Computed values

WC run on Cd₂AsCl(11-20) in P3m1, trigonal, 4.4 Å slab finished: electron affinity = 3.8 eV
DFT (PBE) run on Li₄GeO₄ in Cmcm, orthorhombic, Sb_Ge defect, site fraction 1/4 (remark: doubtful: it includes the strain energy of another functional's geometry) finished: substitution energy = 2.5 eV